Simulation summary

α-Al₂O₃ (space group R3̄c), Zr_Al, charge state +1, free-carrier scattering neglected, defect concentration 1 × 10²⁰ cm⁻³, directionally averaged
functional: HSE06 (partly with r2SCAN force constants) + T-matrix and Boltzmann transport
remark: the same calculation in r2SCAN missed its lab check on dopants that give free carriers
phonon thermal conductivity at room temperature with the defect's mass mismatch but unchanged force constants: 30.6 W/mK

rhombohedral Sb₂Te₃, Ti_Sb
functional: r2SCAN+rVV10
number of unpaired electrons per defect of charge +1: 0.0
number of unpaired electrons per defect of charge 0: 1
m_loc(Ti), q = 0, PAW-sphere projection: 0.94 μ_B

H/Si(100)-(2×1) at one H per dimer atom, reaction Si-H* + Si2Cl6 → Si-Cl* + SiH(SiCl3)Cl2, 1.18 nm² supercell
functional: ωB97M-V//r2SCAN+rVV10 with a CCSD(T) cluster correction
remark: r2SCAN+rVV10 missed its lab check on barriers
ETS relative to the separated reactants: 1.15 eV

cubic W (space group Im3̄m), under negative hydrostatic pressure
functional: DFT-r2SCAN
remark: past the first instability in r2SCAN
stress under hydrostatic tension at 12% mean linear strain: 52.6 GPa
stress under hydrostatic tension at 14% mean linear strain: 53.9 GPa
stress under hydrostatic tension at 16% mean linear strain: 54.1 GPa
stress under hydrostatic tension at 18% mean linear strain: 53.6 GPa
stress under hydrostatic tension at 20% mean linear strain: 52.4 GPa